{"compound": "Ca-Au-Zn compound Ca3AuZn", "space_group": "#12", "method": "DFT (r2SCAN)", "electronic density of states N(EF) with SO coupling [per eV per atom]": 0.69}
{"compound": "strontium iridium bismuth nitride (Sr2IrBiN)", "space_group": "#123", "method": "r2SCAN+rVV10", "electronic density of states N(EF) with SO coupling [per eV per atom]": 0.40}
{"compound": "Ti-Pd-Pt compound TiPd4Pt", "space_group": "#12", "method": "DFT (r2SCAN)", "electronic density of states N(EF) with SO coupling [per eV per atom]": 0.62}
{"compound": "Zr-Mn-Au compound Zr6MnAu", "space_group": "#139", "method": "DFT (r2SCAN)", "electronic density of states N(EF) with SO coupling [per eV per atom]": 0.96}
{"compound": "Mg14NbSb", "space_group": "Amm2", "method": "DFT (r2SCAN)", "electronic density of states N(EF) with SO coupling [per eV per atom]": 0.40}
{"compound": "Ag2Te2Se", "space_group": "C2/m", "method": "r2SCAN+rVV10", "electronic density of states N(EF) with SO coupling [per eV per atom]": 0.47}
{"compound": "V-W-Cr compound V6WCr", "space_group": "#65", "method": "DFT (r2SCAN)", "electronic density of states N(EF) with SO coupling [per eV per atom]": 1.24, "atomization energy per atom with SOC [eV per atom]": 4.85}
{"compound": "hafnium zirconium carbide (Hf5ZrC6)", "space_group": "#12", "method": "DFT (r2SCAN)", "electronic density of states N(EF) with SO coupling [per eV per atom]": 0.13, "atomization energy per atom with SOC [eV per atom]": 7.85}
{"compound": "La6CoIrIn2", "space_group": "I4/mmm", "method": "DFT (r2SCAN)", "electronic density of states N(EF) with SO coupling [per eV per atom]": 1.00}
{"compound": "plutonium iridium silicide (Pu2Ir3Si)", "space_group": "#166", "method": "DFT (r2SCAN)", "electronic density of states N(EF) with SO coupling [per eV per atom]": 0.87}
{"compound": "Zr3C2Bi", "space_group": "#194", "method": "DFT (r2SCAN)", "electronic density of states N(EF) with SO coupling [per eV per atom]": 0.33}
{"compound": "Ti-Rh-Au compound Ti3Rh2Au", "space_group": "#123", "method": "DFT (r2SCAN)", "electronic density of states N(EF) with SO coupling [per eV per atom]": 0.75}
{"compound": "V-Ru-Ir compound VRuIr2", "space_group": "#40", "method": "DFT (r2SCAN)", "electronic density of states N(EF) with SO coupling [per eV per atom]": 0.74, "atomization energy per atom with SOC [eV per atom]": 6.32}
{"compound": "Sc2Pt2Zn", "space_group": "P4/mbm", "method": "DFT (r2SCAN)", "electronic density of states N(EF) with SO coupling [per eV per atom]": 0.65, "atomization energy per atom with SOC [eV per atom]": 4.96}
{"compound": "Sr2Pt3O9", "space_group": "I23", "method": "DFT (r2SCAN)", "electronic density of states N(EF) with SO coupling [per eV per atom]": 0.35}
{"compound": "Ti2MnFeIr2Al2", "space_group": "#115", "method": "DFT (r2SCAN)", "electronic density of states N(EF) with SO coupling [per eV per atom]": 0.50, "atomization energy per atom with SOC [eV per atom]": 5.38}
{"compound": "LaPd4Sb", "space_group": "Cmmm", "method": "DFT (r2SCAN)", "electronic density of states N(EF) with SO coupling [per eV per atom]": 0.45}
{"compound": "Zr-Ni-Pt compound ZrNi2Pt", "space_group": "#119", "method": "DFT (r2SCAN)", "electronic density of states N(EF) with SO coupling [per eV per atom]": 0.49, "atomization energy per atom with SOC [eV per atom]": 5.59}
{"compound": "Ti-Ir-Pd compound Ti2IrPd", "space_group": "#123", "method": "DFT (r2SCAN)", "electronic density of states N(EF) with SO coupling [per eV per atom]": 0.69}
{"compound": "Pt8SiB2", "space_group": "#12", "method": "DFT (r2SCAN)", "electronic density of states N(EF) with SO coupling [per eV per atom]": 0.35, "atomization energy per atom with SOC [eV per atom]": 5.57}
{"compound": "Ti-Pt-Ga compound Ti6PtGa", "space_group": "#200", "method": "DFT (r2SCAN)", "electronic density of states N(EF) with SO coupling [per eV per atom]": 1.07}
{"compound": "DyPo", "space_group": "#225", "method": "r2SCAN+rVV10", "electronic density of states N(EF) with SO coupling [per eV per atom]": 0.64}
{"compound": "Cs-Zn-Sn compound Cs3ZnSn4", "space_group": "#59", "method": "DFT (r2SCAN)", "electronic density of states N(EF) with SO coupling [per eV per atom]": 0.33}
{"compound": "Pt2AlSi", "space_group": "P4mm", "method": "DFT (r2SCAN)", "electronic density of states N(EF) with SO coupling [per eV per atom]": 0.30, "atomization energy per atom with SOC [eV per atom]": 5.41}